DFT results

r2SCAN meta-GGA gives ordered Rb0.6Li0.4I (Immm) (remark: doubtful: the cell's symmetry or starting geometry may have kept it from a lower structure) a V/N of 38.8 Å3/atom.

PET-OMat-S (machine-learned potential) predicts that In2 N4 Sc1 Y1 (R3m) (uniaxial strain ∥ [0001]: -2%) has a V/N of 12.9 Å3/atom.